{"compound": "MgZnGe2O4", "space_group": "Pm", "method": "B3LYP", "remark": "doubtful: it includes the strain energy of another functional's geometry", "alloy formation enthalpy from the Pm parent compounds MgGeO2 and ZnGeO2 [meV/atom]": 23.83}